Computed values

- UFeSn in P-62m, No. 189: DFT-PBEsol (remark: doubtful) energy of formation 0.0 eV/atom
- Ni3Se4 in R-3m, No. 166: vdW-DF-cx (remark: doubtful: it includes the strain energy of another functional's geometry) energy of formation -0.2 eV/atom
- NbMo2Te6 in C2/m, No. 12: rVV10 (remark: doubtful) density of states within about 0.2 eV of the Fermi level 0.354 states/eV per atom
- Ag3GaTe4 in I-42m, No. 121: PET-OMat-S (machine-learned potential) lowest optical phonon at the zone centre (negative if imaginary) 32.35 cm⁻¹
- UWN4 in P4/mmm: SG4 energy of formation -0.5 eV/atom
- MgSnN2 in Cm, No. 8: SevenNet-l3i5+D3(BJ) (machine-learned potential) volume 14 Å³/atom
- Nb4Mn4Ni4Tl3Ga in P-43m, No. 215: DFT-PBEsol (remark: not the ground state) density 10.81 g/cm³, mean distance to the nearest neighbour 2.592 Å, lattice constant a 6.142 Å, mean distance from the Tl site to its 8 nearest neighbours 2.704 Å
- MoPtSe2Te2 in P-3m1, No. 164: v2-sregTM calculated band gap 0.0 eV
- Ru4IrCo in P3m1, No. 156: PBEsol+SOC density of states within about 0.2 eV of the Fermi level 0.891 states/eV per atom, largest spin moment on one atom 1.235 μB, largest orbital moment on one atom, in size 0.059 μB
- C2H3AuClN in P21/m, No. 11, under an applied pressure of 1.5 GPa: rVV10 lowest optical phonon at the zone centre (negative if imaginary) 27.01 cm⁻¹
- Mn3Ir in P63/mmc, at 2 GPa: EV93 density of states within about 0.2 eV of the Fermi level 1.078 states/eV per atom
- Ti4SnSe6Te4 in P3m1, No. 156: hybrid DFT (HSE06) density of states within about 0.4 eV of the Fermi level 0.273 states/eV per atom
- Te in R-3, No. 148, under an applied pressure of 1 GPa: hybrid DFT (HSE06) calculated band gap 1.1 eV; vs experimental value: Te (hexagonal, P3121) at ambient pressure: band gap 0.32 eV (electrical conductivity)
- MnFe3Co3Ni in Pmm2, No. 25, at the lattice parameters of MnFe3Pt3Ni: DFT (r2SCAN) net moment 2.4 μB/atom
- 4H-ZnS: vdW-DF2 hole mass (harmonic mean over directions) 0.393 m_e; vs experimental value: ZnS (phase not stated): hole mass 0.59 m_e
- Bi2Si3O9 in P63/m, No. 176, [1-100] axis strained uniaxially by +1.2%: DFT-PBEsol volume 14 Å³/atom